Formula; Space group; System; Theory; Result
ordered Ge0.5Si0.5O2; No. 69; under an applied pressure of 16 GPa; r2SCAN; "maximum first-shell bond length around oxygen 1.672 Å; volume strain ε_V -11.20 %"
WCr3O8; Pm; -1% biaxial strain in the (001) plane; PBE; "maximum first-shell bond length around oxygen 2.102 Å; strain along the (001) plane normal 0.766 %"
beta-pearl ash; -; uniaxial [010] strain of +0.5%; r2SCAN; "maximum first-shell bond length around oxygen 1.297 Å; average strain perpendicular to the loading direction -0.189 %"
ruthenium tetraoxide; No. 15; under an applied pressure of 4 GPa; r²SCAN+D3(BJ); "maximum first-shell bond length around oxygen 1.686 Å; volume strain ε_V -13.47 %"
Bi4PO4I; C2/m; +1.5% biaxial strain in the (001) plane; PBEsol; "maximum first-shell bond length around oxygen 2.433 Å; strain along the (001) plane normal -1.121 %"
ordered Sr0.5Ca0.5TiO3; No. 65; (001) in-plane biaxial strain of -1%; r2SCAN; "maximum first-shell bond length around oxygen 1.969 Å; strain along the (001) plane normal 0.724 %"
CoMnV2O7; No. 5; uniaxial [010] strain of +1.5%; PBEsol; "maximum first-shell bond length around oxygen 2.223 Å; average strain perpendicular to the loading direction -0.447 %"
Nb3WO8; No. 65; -; r2SCAN; maximum first-shell bond length around oxygen 2.107 Å
Ba3B6Ge2O16; No. 2; -; PBEsol; maximum first-shell bond length around oxygen 1.506 Å
α-PbO2-type SnO2; Pbcn; -2% biaxial strain in the (010) plane; PBEsol; "maximum first-shell bond length around oxygen 2.116 Å; strain along the (010) plane normal 2.099 %"
HfGe2TiO8; Pmm2; +1% uniaxial strain along [010]; PBE+D3(BJ); "maximum first-shell bond length around oxygen 2.239 Å; average strain perpendicular to the loading direction -0.213 %"
ordered Sn0.5Si0.5O2; No. 65; uniaxial [001] strain of -1%; PBE; "maximum first-shell bond length around oxygen 2.298 Å; average strain perpendicular to the loading direction 0.316 %"
SnSi2O6; C2; -3% uniaxial strain along [100]; PBEsol; "maximum first-shell bond length around oxygen 1.636 Å; average strain perpendicular to the loading direction 0.808 %"
MoCr3O8; No. 65; under an applied pressure of 3 GPa; PBE; "maximum first-shell bond length around oxygen 1.974 Å; volume strain ε_V -1.357 %"
orthorhombic barium titanium oxide; -; uniaxial [001] strain of -1.5%; PBEsol; "maximum first-shell bond length around oxygen 1.996 Å; average strain perpendicular to the loading direction 0.217 %"
BiSbAs2O8; No. 6; uniaxial [001] strain of +1%; rVV10; "maximum first-shell bond length around oxygen 1.750 Å; average strain perpendicular to the loading direction -0.233 %"